Calculated properties

When the (100) surface of tetragonal Ir2SrGe2 (space group I4/mmm) (8.4 Å film) is calculated with rVV10 (remark: doubtful: it includes the strain energy of another functional's geometry), the surface energy σ is 1.42 J/m². We ran HSE06+D3(BJ) on Li at the Sb position in tellurantimony (antimony tritelluride) (1 in 14) and found that its substitution energy is -1.23 eV. We ran PET-MAD-S 1.6 (machine-learned potential) on rhombohedral Zn2Cd2KAs3 (space group R-3m) and found that its compression modulus is 43 GPa. We ran MACE-MPA-0 (machine-learned potential) on tetragonal Zn4Ru (space group I4/m) and found that its Hill-averaged shear modulus GH is 31.74 GPa, its aggregate Young's modulus Y (VRH) is 85.71 GPa, its elastic tensor component C11 is 130.8 GPa, its elastic tensor component C12 is 60.17 GPa, its elastic tensor component C13 is 92.48 GPa and its elastic tensor component C33 is 109.0 GPa. We ran BEEF-vdW on neutral Al on the Au site in rhombohedral AlAuSr2 (space group R3m) (52-atom cell) and found that its density of states within about 0.4 eV of the Fermi energy is 0.847 states/eV per atom. When Ru at the In position in zinc-blende indium(III) phosphide (1 in 16) is calculated with MACE-MPA-0 (machine-learned potential), the substitution energy is 1.07 eV. When cubic Al3Cu12Ge (space group Im-3m) is calculated with vdW-DF3-opt2 (remark: doubtful: it includes the strain energy of another functional's geometry), the excess enthalpy over a mechanical mixture of Pm-3m Cu3Ge and Pm-3m Cu3Al is 2.336 meV/atom. We ran HSE06 on Mg at the Ti position in cubic AuTi3C (space group Pm-3m) (1 in 21) (remark: doubtful: it includes the strain energy of another functional's geometry) and found that its substitution energy is 1.45 eV. When the (010) surface of orthorhombic MgBaO2 (space group Pnma) (6.9 Å film) is calculated with MACE-MPA-0 (machine-learned potential) (remark: doubtful: the cells may differ in a second way, such as a distortion that only some of them made, so their differences needn't come from the stated change), the surface energy σ is 0.59 J/m². When the (11-20) surface of KNCO (space group R3m) (10.4 Å film) is calculated with HISS, the ionization potential (IP) is 7.04 eV. We ran LDA on trigonal Ag2CoRu (space group P-3m1) and found that its density of states within about 0.4 eV of the Fermi energy is 1.069 states/eV per atom, its spin polarization near the Fermi level is -21.41 % and its maximum local spin moment is 1.731 μ_B. When tetragonal PbSnPd4Sc4 (space group P4/m) is calculated with SCAN+rVV10 (remark: doubtful: it includes the strain energy of another functional's geometry), the excess enthalpy over a mechanical mixture of P4/mbm Sc2Pd2Sn and P4/mbm Sc2Pd2Pb is -0.133 meV/atom. We ran WC on monoclinic Au3KCs2C6 (space group C2/m) and found that its harmonic average of the effective mass of holes over crystal directions is 0.742 m_e. We ran GGA-PBEsol on Co substituting for Cu in LaScCu4 (space group Cmmm) (1 in 16) and found that its substitution energy is 0.33 eV. We ran PET-OMat-S+D3(BJ) (machine-learned potential) on a neutral Pt-on-Hf antisite (next to 6 S) in Hf2PtS4Se2 (space group P3m1) (36-atom cell, from the pure elements) and found that its defect formation enthalpy ΔHf is 4.59 eV. We ran BLYP on a neutral Sn interstitial in Ba2RuSnO6 (space group Fm-3m) (30-atom cell) and found that its density of states within about 0.4 eV of the Fermi energy is 0.306 states/eV per atom, its spin polarization near the Fermi level is -65.64 %, its total magnetic moment per cell is 4 μ_B and its maximum local spin moment is 1.056 μ_B. We ran GGA-PBEsol on orthorhombic UBaSi2O8 (space group Cmcm) and found that its a is 5.657 Å, its cell length b is 16.44 Å and its cell parameter along the c axis is 7.660 Å. When tetragonal Al8Au (space group I4/mmm) is calculated with SevenNet-l3i5 (machine-learned potential), the elastic tensor component C44 is 2.08 GPa and the polycrystalline Poisson's ratio ν (Hill average) is 0.459. We ran LDA on the (100) surface of tetragonal GaCoGe (space group P4/nmm) (7.8 Å film) and found that its computed band gap is 0.00 eV. We ran PBEsol+D3 on Se at the S position (site 4 of 4) in trigonal ZnPbS2 (space group P3m1) (1 in 16) (remark: doubtful: it includes the strain energy of another functional's geometry) and found that its substitution energy is 0.24 eV. When the (100) surface of LaZnSi (space group I-4m2) (6.3 Å film) is calculated with r²SCAN, the density of states within about 0.2 eV of the Fermi energy is 0.792 states/eV per atom. When a neutral Nb vacancy in TaNbN2 (space group P-3m1) (36-atom cell) is calculated with r2SCAN+rVV10, the density of states within about 0.4 eV of the Fermi energy is 0.317 states/eV per atom. We ran HSE06 on a neutral vacancy on the Pd sublattice in tetragonal AlAg2Pd2 (space group I4/mmm) (25-atom cell) and found that its density of states within about 0.4 eV of the Fermi energy is 0.231 states/eV per atom. We ran HISS on the (10-10) surface of trigonal Co3Fe2Ge (space group P-3m1) (10.3 Å film) and found that its computed band gap is 0.00 eV.